At the r²SCAN level, rhombohedral Al₈ZrC₇ (R-3m) shows a ρ of 3.48 g cm⁻³, a formation energy with respect to competing phases of 11 meV per atom, a cohesive energy Ec of 5.80 eV per atom and a density of states at the Fermi level of 0.06 per eV per atom. At the HSE06, on the structure from r2SCAN+U, of the electrons alone, at long wavelengths level, Rh2O3(II)-type ferric oxide shows a birefringence Δn of 0.123 and an optical index n of 2.528. As measured, Fe2O3 (hematite, R-3c) has a size of the birefringence of 0.28 (at 589 nm, uniaxial negative) and a refractive index of 2.9. According to r2SCAN with independent particles and HSE06's gap, at long wavelengths, CuCdAlTe3 (Cc) has a long-wavelength birefringence in the independent-particle approximation of 0.047 and a static refractive index in the independent-particle approximation of 2.79. According to r2SCAN+rVV10, AgIn2AsS2 (I-4m2) has an enthalpy of formation of -0.46 eV per atom. According to linear response in r2SCAN, ScIn2Se4 (R-3m) has a λ of 1.27. According to the Boltzmann equation for a metal (r2SCAN, scaled by Ziman's formula, with PBEsol's spin-orbit correction), RbNa3Hg4 (Pmma) has a Ziman resistivity ρe-ph at T = 77 K (r²SCAN plus SOC correction, if any) of 12.36 μΩ cm. At the r²SCAN level, the (110) surface of Y6In2N (Fm-3m) shows a specific surface energy of 1.20 J m⁻². According to Meep, on r2SCAN with the gap of HSE06, cubic strontium titanate (Pm-3m) has a flat-lens zone efficiency at λ = 532 nm of 47 %.